crystal & space group & system & functional & calculated energy gap [eV] \\
\hline
MgHfN2 & R-3m & at 10 GPa & HSE06 & 2.15 \\
Sc2RuIr & #123 & in the Sc2RuNi lattice & r2SCAN+rVV10 & 0.00 \\
LiY2AuO2Te2 & #115 & in the LiLa2AuO2Te2 lattice & HSE06 & 1.69 \\
Pd2CuAl3 & #164 & - & PBEsol & 0.00 \\